Computed values

According to optB88-vdW//rev-vdW-DF2, adsorbed MoO2Br2 on Si-terminated Mo5Si3(110) (remark: the same calculation in rev-vdW-DF2 missed its lab check on binding energies) has a harmonic free energy of adsorption at 10 Pa and 200 °C of -1.32 eV, a harmonic free energy of adsorption at 10 Pa and 300 °C of -1.01 eV and a harmonic free energy of adsorption at 10 Pa and 400 °C of -0.71 eV.
According to rev-vdW-DF2, adsorbed CH3CHNCH3 on the Al/Cu-terminated (001) facet of the η2 phase of CuAl (lattice parameters a > c > b) (remark: this method missed its lab check on binding energies) has a harmonic free energy of adsorption at 10 Pa and 200 °C of -0.40 eV, a harmonic free energy of adsorption at 10 Pa and 300 °C of -0.11 eV and a harmonic free energy of adsorption at 10 Pa and 400 °C of 0.17 eV.
At the RPBE//rev-vdW-DF2 level, SiH3Br adsorbed on Mo/Si-terminated tetragonal MoSi2(110) (remark: the same calculation in rev-vdW-DF2 missed its lab check on binding energies) shows a harmonic free energy of adsorption at 10 Pa and 200 °C of 0.35 eV, a harmonic free energy of adsorption at 10 Pa and 300 °C of 0.60 eV and a harmonic free energy of adsorption at 10 Pa and 400 °C of 0.84 eV.
At the rev-vdW-DF2 level, Al(CH3CH(CH2)CH3)2(CH3) adsorbed on Al-terminated D023-ZrAl3(110) (remark: this method missed its lab check on binding energies; some starts fell apart, so it may be short-lived) shows a harmonic free energy of adsorption at 10 Pa and 200 °C of 0.11 eV, a harmonic free energy of adsorption at 10 Pa and 300 °C of 0.43 eV and a harmonic free energy of adsorption at 10 Pa and 400 °C of 0.75 eV.
According to r2SCAN+rVV10//rev-vdW-DF2, AlCp adsorbed on Al/Ru-terminated RuAl(110) (remark: the same calculation in rev-vdW-DF2 missed its lab check on binding energies; an adsorbate's ring lies on the surface, and has nearly left its metal; the slab's lower magnetic state isn't used) has a harmonic free energy of adsorption at 10 Pa and 200 °C of -1.99 eV, a harmonic free energy of adsorption at 10 Pa and 300 °C of -1.71 eV and a harmonic free energy of adsorption at 10 Pa and 400 °C of -1.44 eV.
According to r2SCAN+rVV10//rev-vdW-DF2, the SiH3N(CH3)2 adsorbate on the Si/Ti-terminated Ti5Si3(0001) facet (remark: the same calculation in rev-vdW-DF2 missed its lab check on binding energies; run without spin, with rev-vdW-DF2's change with spin added; the program warned about an electronic state) has a harmonic free energy of adsorption at 10 Pa and 200 °C of -1.77 eV, a harmonic free energy of adsorption at 10 Pa and 300 °C of -1.46 eV and a harmonic free energy of adsorption at 10 Pa and 400 °C of -1.16 eV.
According to rev-vdW-DF2, adsorbed AlFI2 on Al-terminated Ni2Al3(10-11) (remark: this method missed its lab check on binding energies) has a harmonic free energy of adsorption at 10 Pa and 200 °C of -1.45 eV, a harmonic free energy of adsorption at 10 Pa and 300 °C of -1.19 eV and a harmonic free energy of adsorption at 10 Pa and 400 °C of -0.93 eV.
According to optB88-vdW//rev-vdW-DF2, BH2OC(CF3)(CHC(CF3)(O)) on the (100) surface of iridium (remark: the same calculation in rev-vdW-DF2 missed its lab check on binding energies; a lower, chelated state may have been missed; some starts fell apart, so it may be short-lived) has a harmonic free energy of adsorption at 10 Pa and 200 °C of -0.39 eV, a harmonic free energy of adsorption at 10 Pa and 300 °C of -0.08 eV and a harmonic free energy of adsorption at 10 Pa and 400 °C of 0.22 eV.
According to RPBE//rev-vdW-DF2, CH3CH(CH3)NCHCHNC(CH2)CH3 adsorbed on Al-terminated NiAl(100) (remark: the same calculation in rev-vdW-DF2 missed its lab check on binding energies) has a harmonic free energy of adsorption at 10 Pa and 200 °C of -1.14 eV, a harmonic free energy of adsorption at 10 Pa and 300 °C of -0.79 eV and a harmonic free energy of adsorption at 10 Pa and 400 °C of -0.44 eV.
At the rev-vdW-DF2 level, the CoH(PF3)4 adsorbate on the Co/Si-terminated CoSi2(110) facet (remark: this method missed its lab check on binding energies) shows a harmonic free energy of adsorption at 10 Pa and 200 °C of 0.83 eV, a harmonic free energy of adsorption at 10 Pa and 300 °C of 1.11 eV and a harmonic free energy of adsorption at 10 Pa and 400 °C of 1.38 eV.
According to optB88-vdW//rev-vdW-DF2, C2H2_ads on rhodium (100) (remark: the same calculation in rev-vdW-DF2 missed its lab check on binding energies) has a harmonic free energy of adsorption at 10 Pa and 200 °C of -1.97 eV, a harmonic free energy of adsorption at 10 Pa and 300 °C of -1.71 eV and a harmonic free energy of adsorption at 10 Pa and 400 °C of -1.46 eV.
At the RPBE//rev-vdW-DF2 level, PtI2_ads on platinum (111) (remark: the same calculation in rev-vdW-DF2 missed its lab check on binding energies) shows a harmonic free energy of adsorption at 10 Pa and 200 °C of -1.35 eV, a harmonic free energy of adsorption at 10 Pa and 300 °C of -1.07 eV and a harmonic free energy of adsorption at 10 Pa and 400 °C of -0.80 eV.
At the r2SCAN+rVV10//rev-vdW-DF2 level, SiI3OCH3 adsorbed on Si-terminated HfSi(210) (axes b < c < a) (remark: the same calculation in rev-vdW-DF2 missed its lab check on binding energies; an adsorbate has partly split; some starts fell apart, so it may be short-lived) shows a harmonic free energy of adsorption at 10 Pa and 200 °C of -1.25 eV, a harmonic free energy of adsorption at 10 Pa and 300 °C of -0.99 eV and a harmonic free energy of adsorption at 10 Pa and 400 °C of -0.73 eV.
At the optB88-vdW//rev-vdW-DF2 level, Al(acac)(CH3)2 adsorbed on Al/Cu-terminated θ-CuAl2(101) (acac: acetylacetonate) (remark: the same calculation in rev-vdW-DF2 missed its lab check on binding energies) shows a harmonic free energy of adsorption at 10 Pa and 200 °C of 0.25 eV, a harmonic free energy of adsorption at 10 Pa and 300 °C of 0.58 eV and a harmonic free energy of adsorption at 10 Pa and 400 °C of 0.90 eV.
At the r2SCAN+rVV10//rev-vdW-DF2 level, Ru(dmpd)2 adsorbed on Ru(10-11) (dmpd: 2,4-dimethylpentadienyl) (remark: the same calculation in rev-vdW-DF2 missed its lab check on binding energies) shows a harmonic free energy of adsorption at 10 Pa and 200 °C of -1.04 eV, a harmonic free energy of adsorption at 10 Pa and 300 °C of -0.76 eV and a harmonic free energy of adsorption at 10 Pa and 400 °C of -0.48 eV.